Compound & Symmetry & Case & Functional & Result \\
\hline
M-type GdTaO$_4$ & C2/c, No. 15 & face: (0 1 1) & r²SCAN & relative area of the {011} form in the equilibrium morphology 18 % \\
Ti$_2$Mn$_4$Al$_3$ & I4/mmm, No. 139 & - & r²SCAN & max. atomic moment 3.28 μ_B; magnetization 0.00 T; magnitude of the spin polarization at the Fermi level 0.00 %; E(lowest non-FM order) − E(FM) -69 meV per magnetic atom \\
Mn$_6$Zn$_2$CN & P4/mmm, No. 123 & - & r²SCAN & formation energy from the elements -0.3 eV atom⁻¹ \\
RbHf$_5$Te$_8$(2 0 $\bar{1}$) surface & C2/m, No. 12 & - & r²SCAN & γ$_{surf}$ 0.2 J/m² \\
HgZn3Se4 & Pmn21 & Ag on Zn's site & r2SCAN+rVV10, against HSE06's band edges & acceptor CTL w.r.t. VBM 0.45 eV; depth of the defect's deepest level from the nearer band edge 0.45 eV \\
Hf$_2$N(0001) surface & P$\bar{3}$m1, No. 164 & - & r2SCAN+rVV10 & γ$_{surf}$ 2.7 J/m² \\
Sc$_3$Ni$_2$In$_4$ & P$\bar{6}$, No. 174 & - & r²SCAN & incompressibility 92 GPa \\
Mn$_3$Pt(0001) surface & P6$_3$/mmc, No. 194 & - & r²SCAN & γ$_{surf}$ 1.6 J/m² \\